Calculated properties

## (110) Ag2InBS4 surface in I-4, top layer S, then AgIn, from the bulk band edges
r2SCAN results
ionization potential: 5.8 eV

## ordered Mg0.5Hg0.5Se in P3m1, Mg on the Hg site (Mg_Hg), growth conditions most conducive to defect formation
r²SCAN+rVV10 with HSE06 band edges results
formation energy with Fermi level at valence band top (charge +2): 0.62 eV
formation energy with Fermi level at valence band top (charge 0): -0.07 eV

## alpha-SnSe, Br atom occupying a Se lattice site (Br_Se), growth conditions most conducive to defect formation
r²SCAN+rVV10 with HSE06 band edges results
remark: further charges may be stable
formation energy with Fermi level in mid gap: 0.24 eV

## Cu2InAlS4 in I-42m, (102) surface, ending in S over Cu2InAlS2, from the bulk band edges
r2SCAN results
ionization potential: 5.3 eV

## Sc2WMn3 intermetallic in C2/m, (20-1) surface plane, top layer Sc, then W
r2SCAN results
work function: 3.5 eV

## low quartz (SiO2), vacant Si site neighboring a S atom occupying an O lattice site (Va_Si–S_O)
HSE06 results
metastable transition level above valence band (-1/-2): 5.26 eV
metastable transition level below conduction band (-1/-2): 2.52 eV
metastable transition level above valence band (-2/-3): 7.33 eV
metastable transition level below conduction band (-2/-3): 0.45 eV

## skutterudite Co2Ge3S3, N atom occupying a S lattice site (N_S), Wyckoff position 18f (0.02, 0.84, 0.83), at the chemical potential limit most favorable to the defect
r²SCAN with HSE06 band edges results
formation energy with Fermi level in mid gap: 2.13 eV

## Ta1.5Nb0.5O5 in C2/c, random alloy
r2SCAN results
mixing energy: 0.7 meV/atom
interaction parameter: 0.013 eV per shared site
density: 7.87 g/cm³
volume above Vegard's law: 0.0 %

## zirconium ruthenium antimonide Zr2Ru3Sb2 in R3m, (10-11) surface plane, top layer half a layer of Sb, then Ru, Zr, Ru, Sb and Ru
r2SCAN results
work function: 4.0 eV

## strontium calcium tin telluride Sr2CaSnTe4 in P2/m, (111) surface plane, top layer Sr2CaSnTe4, then Sr2CaSnTe4
r²SCAN+rVV10 results
theoretical gap at face: 1.93 eV

## BaGa2Si2O8 in C2/c, Cr atom occupying a Ga lattice site (Cr_Ga), Wyckoff site 8f, x = 0.13, y = 0.43, z = 0.89
r²SCAN with HSE06 band edges results
unpaired electrons (charge +3): 0.00
unpaired electrons (charge +2): 1
unpaired electrons (charge +1): 2
unpaired electrons (charge 0): 3
unpaired electrons (charge -1): 4
unpaired electrons (charge -2): 3

## bixbyite Y2O3, interstitial H atom neighboring a vacant Y site (H_i–Va_Y)
r2SCAN results
transition level above valence band (-2/-4): 4.12 eV